PBEsol (partly with r2SCAN force constants) + T-matrix and Boltzmann transport run on zinc-blende InAs (space group F-43m), B on As's site, charge -2, no free-carrier scattering (remark: the same calculation in r2SCAN missed its lab check on dopants that give free carriers; the defect's scattering is probably a little low; the host's gap nearly or wholly closes in this functional) finished: lattice heat conductivity for 1 × 10¹⁷ defects per cubic centimetre at 300 K = 20.8 W/m-K, κ_L at 300 K with 1 × 10¹⁸ defects/cm³ = 20.7 W/m-K, lattice heat conductivity for 1 × 10¹⁹ defects per cubic centimeter at 300 K = 19.8 W/m-K, lattice contribution to the thermal conductivity at 300 K with 1 × 10²⁰ defects per cm³ = 15.4 W/m-K, lattice part of the thermal conductivity at 300 K with 1 × 10²¹ defects per cm³ = 7.99 W/m-K
RPBE//rev-vdW-DF2 run on reaction SiClI3* → SiClI2* + I* on Si-terminated ZrSi2(021) (axes c < a < b) (remark: not checked against measurements) finished: reaction energy at infinite separation of the adsorbed species = -1.74 eV
RPBE//rev-vdW-DF2 run on SiI3N(C(CH3)(NCH3))(CH3)_ad → Me-amd_ad + SiI3_ad at the (011) surface of IrSi (Si-terminated, axis convention b < a < c), Me-amd: N,N'-dimethylacetamidinate (remark: a lower, chelated state may have been missed; the path may rise further; a lower path, on which other bonds change too, may exist; only an estimate, as no saddle converged; further bonds break past the saddle; the reactant is unbound in this method, so this means little) finished: E_a from the adsorbed reactant = 0.90 eV
r2SCAN+rVV10//rev-vdW-DF2 run on surface reaction CH3NH2* → CH2NH2* + H* on the Si-terminated MnP-type RhSi(011) surface (axes b < a < c) (remark: the same calculation in rev-vdW-DF2 missed its lab check) finished: E_a from the adsorbed reactant = 1.57 eV, saddle-point energy with respect to the gaseous reactant = -0.05 eV
RPBE run on P at the (10-13)[1-210] symmetric tilt grain boundary in hcp Ru, one solute atom per 0.67 nm² (remark: only its sign in r2SCAN was checked against measurements) finished: effect of solute on work of separation, per solute atom, Rice-Wang (positive = cohesion-enhancing, negative = embrittling), ground-state solute site on either fracture surface = -1.98 eV
r2SCAN-D4//ωB97X-D3(BJ) run on gaseous CoS⁻, quintet, anion of: cobalt monosulfide (remark: the triplet is spin-contaminated, so the true gap may differ much; a ground state's spin is unsure) finished: E(triplet) − E(quintet) = 0.11 eV
ωB97M-V//ωB97X-D3(BJ) run on gas-phase reaction e + Fe(C2H4)(CO)3 → CO⁺ + Fe(C2H4)(CO)2 + 2e (remark: not checked against measurements; a ground state's spin is unsure) finished: thermochemical threshold E_th(0 K) = 15.19 eV
r²SCAN run on amorphous phase of InGaZnO4 (3 K/ps quench), O atom (bonded to 2 In, 1 Ga and 1 Zn; 3.13 Å from the defect) at an O vacancy (charge 0; the missing O was bonded to 2 In and 1 Ga; nearest metals Ga at 1.6 Å, In at 1.8 Å, In at 2.4 Å, Ga at 3.3 Å and Zn at 3.4 Å) (remark: such values missed their lab check; a learned potential made the glass) finished: electric quadrupole coupling constant C_Q of the O-17 nucleus = 2.14 MHz, electric-field-gradient (EFG) asymmetry η = 0.10
CCSD(T)//ωB97X-D3(BJ) run on the gas-phase dissociative ionization e⁻ + TaCl2(OEt) → TaCl2 + OEt⁺ (rearranged) + 2 e⁻ (remark: not checked against measurements; a ground state's spin is unsure) finished: thermochemical threshold E_th(0 K) = 11.52 eV
ωB97M-V//r2SCAN+rVV10 run on SiOCH, modeled as methylated amorphous SiO2 with 2.8 Si-CH3 and 1.4 OH per nm², butylphosphonic acid adsorbed, 1.45 nm² cell (remark: not checked against measurements; one patch of a glass that a learned potential made; the slab may have a lower form) finished: energy of molecular adsorption, with negative values meaning bound = -1.29 eV
transition-state theory with Eckart tunneling on PBE0-D3(BJ)//ωB97X-D3(BJ) run on gas-phase reaction MoCl5 + Si(OH)2(OSiH3)2 → Mo(OSi(OH)(OSiH3)2)Cl4 + HCl, second reactant: a molecular model of a geminal silanol; surface modeled: silica (remark: not checked against measurements) finished: log10 of the high-pressure-limit rate constant (cm³ molecule⁻¹ s⁻¹) at 100 °C = -16.1, log10 of the high-pressure-limit rate constant (cm³ molecule⁻¹ s⁻¹) at 200 °C = -16.3, log10 of the high-pressure-limit rate constant (cm³ molecule⁻¹ s⁻¹) at 300 °C = -16.4, log10 of the high-pressure-limit rate constant (cm³ molecule⁻¹ s⁻¹) at 400 °C = -16.5
r2SCAN+rVV10 run on initially bare Cu(100), after adsorbing 7.9 Br per nm², 1.01 nm² cell (remark: this method missed its lab check on level shifts) finished: electronic work function = 5.06 eV, work function change upon surface modification = 0.46 eV
HSE06-D3(BJ)//r2SCAN+rVV10 run on (100) surface of HfF4, 1.52 nm² cell finished: valence band edge of the slab, referenced to the vacuum level = -11.99 eV, conduction band minimum of the slab relative to vacuum = -4.38 eV
r²SCAN run on zinc-blende silicon carbide, Cd incorporated on the Si sublattice (Cd_Si) (remark: the spin is unsure; this charge state isn't settled) finished: Cd site-projected magnetic moment inside the PAW augmentation sphere, defect charge +1 = 0.21 μ_B
PBEsol run on interstitial N at the metastable form of the coincidence interface of NiAl(110) with N-terminated wurtzite AlN(000-1), one solute atom per 0.93 nm², matched at 8:11 surface cells, rotated by 12.4°, AlN strained by 3.7% and -2.7% (remark: the same calculation in r2SCAN missed its lab check; an idealized interface, with no sites tried inside the AlN; the clean interface may be only metastable; the conductor would break within itself first; the fracture surfaces are metastable) finished: change in ideal work of separation per segregant atom, Rice-Wang thermodynamic model, segregant on the NiAl fracture surface (negative if embrittling) = -0.55 eV
rev-vdW-DF2 run on (0001) face of beta-Si3N4 carrying 6.0 NH2 sites and 6.0 NH sites per nm², band of the symmetric N-H stretch of weakly hydrogen-bonded NH2 bonded to Si (one mode per cell) at the reacting site after the step N-H* + SiMe3Cl → N-SiMe3* + HCl, 1.5 nm² cell (remark: not checked against measurements; the product may have lower forms) finished: IR intensity per cell with the field normal to the surface = 0.8 km/mol
LAK on r2SCAN geometries run on Ga-Zn-O in the amorphous phase (Ga:Zn at. ratio 2:1), metal atom (of those within 4 Å) whose 1s level changes most at an O vacancy (charge +2) (remark: such values missed their lab check; a learned potential made the glass; some sites include a lasting rearrangement of the glass) finished: mean absolute ⁶⁷Zn quadrupolar coupling constant C_Q over 4 sites where that atom is Zn = 30.9 MHz, unsigned ⁶⁷Zn QCC (C_Q), min. over 4 Zn sites = 24.6 MHz, largest absolute ⁶⁷Zn NQCC (C_Q) of 4 sites with Zn in that position = 47.7 MHz, 1σ scatter of absolute ⁶⁷Zn C_Q values over 4 sites occupied by Zn = 11.3 MHz
LAK on r2SCAN geometries run on P42/mnm SnO2 containing 8.6×10²⁰ Ta atoms/cm³ in place of 3.12% of the Sn atoms, periodic array of neutral dopants, at the undoped r2SCAN lattice, no spin-orbit coupling (remark: not checked against measurements) finished: change in VBM energy due to doping, with the host atom cores as reference = -0.033 eV, spectral weight P_Km(k) of the valence band edge state = 98 %, Ta contribution to the valence band maximum = 0.0 %, change in CBM energy due to doping, with the host atom cores as reference = 0.047 eV, unfolded spectral weight of the conduction band minimum = 98 %, tantalum character of the conduction band edge = 0.9 %
r2SCAN+rVV10 run on H2S adsorbed on hydroxylated wurtzite ZnO(10-10), with 3.0 terminal OH, 3.0 bridging OH and 3.0 H2O per nm², coverage 0.75 per nm², intact (remark: at best metastable, as a reacted form is lower in r2SCAN+rVV10) finished: deformation energy of the surface = 0.04 eV, E(adsorbate in adsorbed geometry) − E(relaxed free adsorbate) = 0.00 eV, adsorbate-surface interaction energy relative to the deformed fragments = -0.44 eV, adsorption energy contribution from nonlocal vdW correlation = -0.16 eV, change in zero-point energy upon adsorption = 0.06 eV, top harmonic vibrational wavenumber of the adsorbate = 2645 cm^-1
PBEsol run on bare Si(001)-2×1, band of the antisymmetric Ge-H stretch of GeH3 bonded to Ge (2 modes per cell) at the reacting site after the step GeH4(g) → GeH3* + H* (at neighbouring atoms of two dimers in one row (bare Si and bare Ge)), 2.4 nm² cell (remark: the product may have lower forms) finished: avg. bond length (stretching bonds) = 1.534 angstrom
HSE06 ΔSCF on r2SCAN+rVV10 geometries run on pristine AlN (10-10) facet, surface N atom (bonded to H and 3 Al; level with the adsorbate-free surface's top heavy atom) beside reacted EtOH (split into C2H5O (on Al) and H (on N)), coverage 1.08 per nm² (remark: its lab check passed, but had no case like this; other products may be lower) finished: N 1s core ionization energy (relative to the vacuum level of the surface with no adsorbate, calibrated using one experimental peak) = 402.19 eV, N 1s CLS relative to the substrate component = 1.07 eV
HSE06 on r2SCAN geometries run on amorphous Ga2O3, H atom (neighbours Ga at 1.64 Å (which has 4 O), Ga at 1.79 Å (4 O); nearest O at 2.51 and 2.60 Å) at an O vacancy holding two H (charge +2; as one H on metal and a hydroxyl; the missing O was bonded to 3 Ga; nearest metals Ga at 1.8 Å, Ga at 1.8 Å, Ga at 2.6 Å, Ga at 3.1 Å and Ga at 3.5 Å) (remark: such values missed their lab check, which had only other elements; a learned potential made the glass) finished: ²H quadrupole coupling constant C_Q = 0.089 MHz, electric-field-gradient (EFG) asymmetry η = 0.16
PBE0-D3(BJ) run on gas-phase reaction Zr(NEtMe)(OMe)3 → Zr(OMe)3 + NEtMe finished: Zr-N bond distance to the departing ligand in the reactant complex = 2.056 angstrom, Σ(Wiberg-Mayer bond orders) to the leaving ligand = 0.92, relaxed bond stiffness (inverse compliance) of the bond being cleaved = 278 N/m, Bader charge of the leaving ligand in the reactant = -0.59 e, electronic bond dissociation energy without fragment relaxation = 379 kJ mol⁻¹
r²SCAN run on Mn at the coincidence interface of Ru(0001) with β-Si3N4(0001), one solute atom per 1.58 nm², matched at 25:3 surface cells, rotated by 30°, Si3N4 strained by 2.6% and 2.6% (remark: this method missed its lab check; an idealized interface, with no sites tried inside the Si3N4) finished: effect of solute on work of separation, per solute atom, Rice-Wang (positive = cohesion-enhancing, negative = embrittling), Ru-side fracture surface carrying the solute = 0.07 eV, change in work of separation per unit area (solute on the Ru fracture surface) = 0.01 J m-2